Simulation summary

crystal & space group & case & theory & volume [Å³ per atom] \\
\hline
AlB$_{3}$P$_{2}$As$_{2}$ & P3m1, #156 & - & HSE & 15 \\
LiZrSe2 & P-3m1 & - & GGA-PBEsol & 19 \\
Mg$_{4}$CuGa & I422, #97 & under biaxial strain of +3% in the (100) plane & HSE & 20 \\
ScZrRuCu & F$\bar{4}$3m, #216 & - & MACE-MPA-0 (machine-learned potential) & 17 \\
In2Al2AsBi3 & R3m & - & PET-MAD-S 1.6 (machine-learned potential) & 33 \\
SbN$_{9}$ & R$\bar{3}$, #148 & at 2 gigapascals & rVV10 & 13 \\
AlBN$_{2}$ & Pmn2$_{1}$, #31 & under biaxial strain of -1.5% in the (001) plane & GGA-PBEsol & 8 \\
RbAuC$_{2}$ & P4/mmm, #123 & uniaxially strained by -4.5% along [001] & GGA-PBEsol & 25 \\
CaMgInZn$_{3}$ & I4/mmm, #139 & - & r²SCAN & 20 \\
Pd$_{2}$InCu$_{3}$ & P4/mmm, #123 & - & GGA-PBEsol & 14 \\
tetragonal Na2TlPSe4 & I-42m & at 2 GPa & r²SCAN & 26 \\
Al$_{2}$PSb & P$\bar{4}$m2, #115 & under biaxial strain of -1% in the (110) plane & optPBE-vdW & 25 \\